| formula | space group | system | method | result |
|---|---|---|---|---|
| wurtzite AlN | P63mc | Ca on Al's site next to Si on Al's site, charge +1, spin 1/2, about C1 symmetry, nucleus: Al with 4 N at 1.86 to 1.90 Å, 1.9 Å from the atom with the most spin, the higher in isotropic coupling's size of 2 such | PBEsol on HSE06 geometries | aluminum-27 nuclear quadrupole coupling eQV_zz/h 4.82 MHz; spin density integrated over the atom's Voronoi cell -0.002 electrons |
| corundum (Al2O3) | - | Ca-for-Al substitution neighboring a H interstitial, charge +1, spin 1/2, about C1 symmetry, nucleus: Al with 6 O at 1.79 to 2.24 Å, 2.24 Å from the atom with the most spin | HSE | aluminum-27 nuclear quadrupole coupling eQV_zz/h -7.72 MHz; electric field gradient asymmetry parameter 0.74; spin density integrated over the atom's Voronoi cell -0.007 electrons; Ns↑ − Ns↓ in the atom's PAW sphere -0.002 electrons; integrated p spin density inside the atomic PAW sphere -0.004 electrons; integrated d spin density inside the atomic PAW sphere -0.001 electrons |